Calculated properties

* BeSi4O9 (C2): a search for surface states (r2SCAN) computed reach of empty surface states into the gap 0.43 eV, computed reach of filled surface states into the gap 0.00 eV, computed part of the gap that surface states fill 0.43 eV
* Ga3Cu3Si5P8S4 (C2): a search for surface states (r2SCAN) computed reach of empty surface states into the gap 0.35 eV, computed reach of filled surface states into the gap 0.00 eV, computed part of the gap that surface states fill 0.35 eV
* Sr3W2O9 (C2/c): a search for surface states (r2SCAN) (remark: may differ on a face or cut of like energy) computed reach of empty surface states into the gap 0.01 eV, computed reach of filled surface states into the gap 0.00 eV, computed part of the gap that surface states fill 0.01 eV
* Be2ZnMgTe4 (P2_1): a search for surface states (r2SCAN) (remark: may differ on a face or cut of like energy) computed reach of empty surface states into the gap 0.00 eV, computed reach of filled surface states into the gap 0.00 eV, computed part of the gap that surface states fill 0.00 eV
* BeSrPH (P3m1): a search for surface states (r2SCAN) computed reach of empty surface states into the gap 0.31 eV, computed reach of filled surface states into the gap 0.00 eV, computed part of the gap that surface states fill 0.31 eV
* BeAg2SiSe2S2 (C2): a search for surface states (r2SCAN+rVV10) (remark: a learned potential puts a cut that couldn't be used 0.13 J/m² lower) computed reach of empty surface states into the gap 0.10 eV, computed reach of filled surface states into the gap 0.04 eV, computed part of the gap that surface states fill 0.15 eV
* SrSi4O9 (P-6c2): a search for surface states (r2SCAN) (remark: a learned potential puts a cut that couldn't be used 0.57 J/m² lower) computed reach of empty surface states into the gap 0.44 eV, computed reach of filled surface states into the gap 1.47 eV, computed part of the gap that surface states fill 1.91 eV
* PbSrS2 (R-3m): a search for surface states (r2SCAN+rVV10) (remark: may differ on a face or cut of like energy) computed reach of empty surface states into the gap 0.00 eV, computed reach of filled surface states into the gap 0.00 eV, computed part of the gap that surface states fill 0.00 eV